Computed values

With r²SCAN+rVV10, we obtain for Ga1 Sb1 Si1 [P-42m, tetragonal] an E_form of -0.1 eV per atom.

Calculations on Ga2 N3 Sc1 [Imm2, orthorhombic] with r2SCAN meta-GGA yield an E_form of -0.8 eV per atom.

With r2SCAN meta-GGA, we obtain for In2 N5 Nb1 Zn2 [P21, monoclinic] an E_form of -0.4 eV per atom.

Calculations on InAl2TiO6 [Pbcn] with r²SCAN+U yield an E_form of -2.9 eV per atom.